Calculated properties

Q: What does r2SCAN give for Zn2In3AlO8 [R-3m] (remark: without LO-TO splitting)?
A: The maximum zone-center phonon frequency (no LO-TO splitting) is 636 cm-1.

Task: estimate the MACE-MPA-0 (machine-learned potential) result for ScGaCu₂Te₄ [No. 82] (remark: without LO-TO splitting).
Answer: maximum zone-center phonon frequency (no LO-TO splitting) 217 cm-1

Q: What does r2SCAN give for rhombohedral AlLaO₃ (+1.2% [1-100] uniaxial strain) (remark: without LO-TO splitting)?
A: The maximum zone-center phonon frequency (no LO-TO splitting) is 759 cm-1.

Q: What does PBEsol give for Mn₂La₄Ca₂ON [No. 139] (remark: without LO-TO splitting)?
A: The maximum zone-center phonon frequency (no LO-TO splitting) is 405 cm-1.

Task: estimate the optB88-vdW result for ZnAu₂Ni [No. 225] (remark: without LO-TO splitting).
Answer: maximum zone-center phonon frequency (no LO-TO splitting) 185 cm-1

Q: What does PET-OMat-S (machine-learned potential) give for Cu₂YLa [No. 225] (remark: without LO-TO splitting)?
A: The maximum zone-center phonon frequency (no LO-TO splitting) is 126 cm-1.

Q: What does PBEsol give for ordered Mg₀.₈Zn₀.₂S [No. 160] (remark: without LO-TO splitting)?
A: The maximum zone-center phonon frequency (no LO-TO splitting) is 410 cm-1.

Task: estimate the PBEsol result for MgCN₂ [No. 166] (at a pressure of 16 GPa) (remark: without LO-TO splitting).
Answer: maximum zone-center phonon frequency (no LO-TO splitting) 2257 cm-1

Q: What does PET-OMat-S+D3(BJ) (machine-learned potential) give for ScO₂ [No. 12] (+3% [100] uniaxial strain) (remark: without LO-TO splitting)?
A: The maximum zone-center phonon frequency (no LO-TO splitting) is 905 cm-1.

Task: estimate the PBEsol result for KLiBeTe2 [P3m1] (remark: without LO-TO splitting).
Answer: maximum zone-center phonon frequency (no LO-TO splitting) 465 cm-1

Q: What does MACE-MPA-0 (machine-learned potential) give for PtNiAgAl3 [P4mm] (on the lattice of PtNiCuAl3) (remark: without LO-TO splitting)?
A: The maximum zone-center phonon frequency (no LO-TO splitting) is 401 cm-1.

Q: What does MACE-MPA-0 (machine-learned potential) give for ZnZrTi₂ [No. 99] (remark: without LO-TO splitting)?
A: The maximum zone-center phonon frequency (no LO-TO splitting) is 225 cm-1.